DFT results

Crystal  System  Theory  Remark  ΔE_seg, most stable site, referenced to the like site in bulk TiSi2 (negative for binding) [eV]
interstitial O at the (131) twin boundary of C54-TiSi2  solute loading 1.37 atoms nm⁻², a the shortest axis, c the longest  DFT-PBEsol  not checked against measurements  -1.16